Simulation summary

r²SCANh gives NbCuAg15P15N32 in P1, triclinic a theoretical band gap of 2.71 eV.
HSE06 with spin-orbit coupling predicts that cubic barium disilicide has a theoretical band gap of 0.36 eV. Measurements on BaSi2 (orthorhombic, BaSi2 type, Pnma) find a band gap of 1.3 eV (300 K, indirect; one of two listed values).
HSE gives ReW7Ba16O39N in Cm, monoclinic a theoretical band gap of 2.89 eV.
HSE predicts that InAlCl4 in P21/c has a theoretical band gap of 4.96 eV.
r²SCAN gives Tm2Ge2O7 in Fd-3m (remark: 4f levels left out) a theoretical band gap of 4.34 eV.
HSE gives AlGaAu2O4 in P-3m1, trigonal a theoretical band gap of 1.41 eV.
HSE predicts that BeMn15MgCa7P16 in P1, triclinic has a theoretical band gap of 1.26 eV.
HSE predicts that Lu5MgAl5SiO18 in P-1 has a theoretical band gap of 7.32 eV.
HSE predicts that CeGeAsO6 in P312, trigonal has a theoretical band gap of 3.78 eV.
r²SCAN gives Ag2Y7CaSi6As4 in R3m, rhombohedral a theoretical band gap of 0.00 eV.
HSE06 with spin-orbit coupling predicts that Ga3Al5Sb8 in P-4 has a theoretical band gap of 1.21 eV.
HSE06+D3 gives Al2Zn2LiCsTe6 in C222_1, orthorhombic a theoretical band gap of 1.77 eV.
r²SCAN+U gives W4OsZn3O16 in P2/c, monoclinic a theoretical band gap of 0.66 eV.
r²SCAN gives In2C3N6 in P321, trigonal a theoretical band gap of 2.59 eV.
HSE gives Zn15RhTe16 in I-43m a theoretical band gap of 1.31 eV.
HSE predicts that C-type scandium(III) oxide has a theoretical band gap of 5.72 eV. As measured, it has a band gap of 6.0 eV (cubic).
HSE predicts that Ti2Al3Lu3O12 in Ia-3d, cubic has a theoretical band gap of 2.92 eV.
HSE gives Fe2Mo3O12 in Pbcn a theoretical band gap of 3.92 eV.
HSE gives NbNaTe2 in P2_1/m, monoclinic a theoretical band gap of 0.00 eV.
r²SCAN+U predicts that Ni7Na4O16 in P-1, triclinic has a theoretical band gap of 1.08 eV.
HSE predicts that Ir3Pt3TlRb2B7N7Te12 in P3, trigonal (remark: without spin-orbit coupling) has a theoretical band gap of 0.43 eV.
HSE gives Ge5O8 in P2_1/c, monoclinic a theoretical band gap of 3.41 eV.
an optimally tuned hybrid with spin-orbit coupling gives Al2CuPN4 in I-42m, tetragonal a theoretical band gap of 3.46 eV.
r²SCAN+rVV10 predicts that Sr3Rb2Si4Te4O24 in R-3, rhombohedral has a theoretical band gap of 4.18 eV.
HSE predicts that ilmenite NaSbO3 in R-3 has a theoretical band gap of 4.75 eV. When NaSbO3 (R-3) is measured, the band gap is 3.6 eV (ilmenite).
r²SCAN predicts that Ba4Zr15N20 in P-1 has a theoretical band gap of 0.00 eV.
r²SCAN predicts that TaW2 in P-3m1 has a theoretical band gap of 0.00 eV.
HSE gives KNa7GdGa5Ge6O24B2H8 in P1, triclinic a theoretical band gap of 5.41 eV.
r²SCAN predicts that Be31GeTe32 in P-43m, cubic has a theoretical band gap of 1.25 eV.
HSE predicts that Y4GaO10As in Cc, monoclinic has a theoretical band gap of 5.38 eV.
HSE predicts that Ge2MoN4 in P6_3/mmc, hexagonal has a theoretical band gap of 1.26 eV.
HSE gives Hg23Mg8EuTe32 in P-42m, tetragonal a theoretical band gap of 0.83 eV.